Computed values

1. a-Al2O3/a-In3GaZn2O8 stack, Ga atom (bonded to 4 O at 1.78 to 1.92 Å; 2.6 Å from the defect's centre; 0.9 Å into the amorphous In3GaZn2O8 from the interface) at an O vacancy with added H (charge +3; 0.9 Å into the amorphous In3GaZn2O8 from the interface) in a stack: HSE06 ΔSCF (remark: atoms' shifts narrowly missed their lab check; one small model of the interface; includes a wider rearrangement of the stack; atoms move off their sites; the passivant doesn't stay bonded at the defect) ΔEB(Ga 2p) relative to the same atom in the defect-free system 1.03 eV
2. amorphous GaZnO_x (Ga/Zn = 2/1), Ga atom (neighbours O at 1.87, 1.92, 1.93, 1.95 and 1.95 Å; nearest metal Ga at 2.89 Å), defect-free, melt-quenched sample 5: HSE06 ΔSCF on r2SCAN geometries (remark: not checked against measurements; a learned potential made the glass) Ga 2p core-level shift (CLS) from the mean Ga binding energy in the pristine film -0.29 eV
3. amorphous GaZnO_x (Ga/Zn = 1/2), Ga atom (with a share of the trapped electrons; neighbours O at 1.83, 1.89 and 1.96 Å; nearest metal Zn at 2.55 Å; 1.4 Å from the defect) at an O vacancy (charge 0; the missing O was bonded to 1 Ga and 3 Zn; nearest metals Ga at 1.4 Å, Zn at 1.6 Å, Zn at 2.2 Å, Zn at 2.3 Å and Zn at 3.2 Å): HSE06 ΔSCF on r2SCAN geometries (remark: not checked against measurements; a learned potential made the glass) Ga 2p core-level shift (CLS) from the mean Ga binding energy in the pristine film -1.18 eV
4. amorphous indium gallium zinc oxide with an atomic ratio of In:Ga:Zn = 2:3:1, Ga atom (with a share of the trapped electrons; neighbours O at 1.84, 1.88 and 1.89 Å; nearest metal In at 2.63 Å; 4.05 Å from the defect) at interstitial H (charge -1; as a hydroxyl; nearest metals Zn at 2.3 Å, Zn at 2.4 Å, Ga at 2.5 Å, Ga at 2.6 Å and Zn at 2.7 Å): LAK ΔSCF on r2SCAN geometries (remark: not checked against measurements; a learned potential made the glass; metals trap two of the electrons, and in HSE06 such forms are almost never as stable as charge +1; without the cell's charged background, about 0.2 eV higher per unit of positive charge) Ga 2p core-level shift (CLS) from the mean Ga binding energy in the pristine film -0.62 eV
5. amorphous GaZnO_x (Ga/Zn = 5/1), Ga atom (with a share of the trapped electrons; neighbours O at 1.85, 1.98 and 1.98 Å; nearest metal Ga at 2.53 Å; 1.54 Å from the defect) at an O vacancy with one H 2.0 Å away (charge -1; as H on metal; the missing O was bonded to 3 Ga; the metals nearest to the vacant site are Ga at 1.2 Å, Ga at 1.5 Å, Ga at 2.9 Å, Ga at 3.3 Å and Ga at 3.5 Å): r2SCAN ΔSCF (remark: not checked against measurements; a learned potential made the glass; metals trap two of the electrons; includes a lasting rearrangement of the glass; without the cell's charged background, about 0.2 eV higher per unit of positive charge) Ga 2p core-level shift (CLS) from the mean Ga binding energy in the pristine film -0.26 eV
6. β-gallium oxide (C2/m, no. 12), magnesium-for-gallium substitution next to a native gallium interstitial (Mg(Ga)–Ga(i)), charge 0, on the Ga site with 6 O at 1.94 to 2.08 Å, atom: Ga with 3 O at 1.79 to 1.94 Å, 1 Ga at 2.22 Å and 1 Mg at 2.56 Å, part of the defect: r2SCAN ΔSCF (remark: such values missed their lab check, which had only other elements) Ga 2p XPS chemical shift vs. the mean of all gallium sites in the defect-free crystal -0.63 eV, initial-state Ga 2p binding-energy shift with respect to the Ga site average in the pristine crystal 0.07 eV, final-state contribution to the Ga 2p core-level shift relative to the average over Ga sites in the perfect crystal -0.70 eV
7. amorphous In-Ga oxide (In:Ga = 1:5), Ga atom (neighbours O at 1.83, 1.86, 1.91 and 1.93 Å; nearest metal Ga at 2.72 Å; 2.26 Å from the defect) at an O vacancy (charge +2; the missing O was bonded to 3 Ga; nearest metals Ga at 1.8 Å, Ga at 2.3 Å, Ga at 2.4 Å, Ga at 2.5 Å and In at 3.5 Å): LAK ΔSCF on r2SCAN geometries (remark: not checked against measurements; a learned potential made the glass; without the cell's charged background, about 0.2 eV higher per unit of positive charge) Ga 2p core-level shift (CLS) from the mean Ga binding energy in the pristine film 1.00 eV
8. SiO2/GaN system (polar GaN orientations), Ga atom (bonded to 3 N at 1.92 to 1.94 Å and 1 O at 2.01 Å; bonded to the added O; 0.8 Å into the GaN from the interface at the Ga face (0001) of GaN) at a Ga dangling bond (backed by three N) with added OH (charge 0; 0.4 Å into the amorphous SiO2 from the interface at the Ga face (0001) of GaN) in a stack: HSE06 ΔSCF (remark: atoms' shifts narrowly missed their lab check; one small model of the interface) EB(Ga 2p) − ⟨EB⟩(Ga 2p inside defect-free GaN) 0.52 eV